PBE gives a neutral In vacancy in InGaAl2N4 (P-42m) (32-atom cell) a total spin magnetic moment of the cell of 3.001 Bohr magnetons and a highest spin moment of any atom of 0.435 Bohr magnetons.
LDA predicts that ScGaAl2P4 (#1) has a lattice parameter a of 3.868 angstrom, a b of 6.363 angstrom, a c lattice constant of 6.861 angstrom, a density of 2.877 g/cm^3, a mean NN distance of 2.361 angstrom and a mean interatomic distance between scandium and its 4 nearest neighbouring atoms of 2.495 angstrom.
PET-MAD-S 1.6 (machine-learned potential) gives Ta2VW3 (#65) a V/N of 16.2 Å^3/atom.
PBEsol gives HgZnSeTe(11-20) (#160) (8.6 Å film) an E_vac − E_CBM of 4.36 eV.
SevenNet-0 (machine-learned potential) gives Rb2CdHgF6 (#225) a Debye temperature derived from elastic moduli of 222.5 K.
revPBE predicts that Pt2GeSi(1 0 0) (#51) (7.5 Å film) has a N(E) within ~0.2 eV of EF of 0.282 states/eV per atom.
PBE0@PBE predicts that SnSiC2(11-20) (#186) (5.0 Å film) (remark: doubtful: the step to a band edge, which was taken from another method's bands, may not hold here) has a calculated Eg^dir of 1.525 eV.
PBE predicts that the (1 0 0) facet of YNbO4 (yttrium niobate) (#4) (15.6 Å film) has a specific surface energy of 0.85 J m-2.